Calculated properties

- ScPdGa in P-6m2, #187: DFT-PBEsol Debye temperature from elastic constants 313.1 K
- TiSi3O8 in Cmmm, #65: DFT-PBEsol Debye temperature from elastic constants 1033 K
- Pt5Sn in C2/m, #12: DFT-PBEsol Debye temperature from elastic constants 214.7 K
- MoPb2 in I4/mcm, #140: DFT-PBEsol Debye temperature from elastic constants 265.1 K
- MgZnSi2P4 in I-4, #82: DFT-PBEsol Debye temperature from elastic constants 470.8 K
- Sc5GaN6 in Pmmm, #47: DFT-PBEsol Debye temperature from elastic constants 823.2 K
- ZrPtGe in P6_3mc, #186: PET-OMat-S (machine-learned potential) Debye temperature from elastic constants 290.8 K
- BaLaScHfO6 in R3: DFT-PBEsol Debye temperature from elastic constants 361.5 K
- Ta4ZnPd5 in Cmmm, #65: DFT-PBEsol Debye temperature from elastic constants 293.6 K
- HfZr2GeO8 in P2/m, #10: DFT-PBEsol Debye temperature from elastic constants 573.4 K
- SrTeF6 in C2/m: DFT-PBEsol Debye temperature from elastic constants 245.4 K
- BaAl2PbO6 in R-3: HISS Debye temperature from elastic constants 421.2 K
- Co4HfNbSi4 in Cmmm: DFT-PBEsol Debye temperature from elastic constants 541.1 K
- Be2SiCN4 in I212121: PET-MAD-S 1.6 (machine-learned potential) Debye temperature from elastic constants 1309 K
- AuAlI4 in I-4, #82: N12 Debye temperature from elastic constants 76.43 K
- PdBaAs in P-6m2: DFT (LDA) Debye temperature from elastic constants 228.5 K